| formula | symmetry | method | remark | mass density [g/cm^3] | measured |
|---|---|---|---|---|---|
| barium magnesium rhenium oxide | Fm-3m | r2SCAN | - | 7.31 | - |
| MgSnGeO5 | C2/c | r2SCAN | - | 5.16 | - |
| Sr2Rh3AgSn4 | P-4m2 | r2SCAN | - | 7.72 | - |
| K2Li4UO6 | P-3m1 | r2SCAN | - | 4.14 | - |
| Ca4MgGa | C2/c | r2SCAN | - | 2.06 | - |
| TiS2 | I4/m | r2SCAN | elastically unstable | 2.75 | TiS2 (C6, P-3m1): density = 3.27 g/cm³ |
| Y8Ru | P-62m | r2SCAN | - | 4.97 | - |
| TiPd5Cu4 | P4/mmm | r2SCAN | elastically unstable | 10.1 | - |
| indium bismuthide | I4/m | r2SCAN+rVV10 | - | 9.06 | - |
| Ca6Al2N | I4/mmm | r2SCAN | - | 2.08 | - |
| NbFe4Si2 | P4_2/mnm | r2SCAN | - | 6.95 | - |
| La2Ni4Ga3Ge | P-4m2 | r2SCAN | - | 7.63 | - |
| Sc4NiGa | P21/m | r2SCAN | - | 4.35 | - |
| La6CoRuSn2 | I4/mmm | r2SCAN | - | 6.67 | - |
| Ba4InNb3O12 | Im-3m | r2SCAN | - | 6.67 | - |
| Ag2CdO4 | I4_1/amd | r2SCAN | - | 6.47 | - |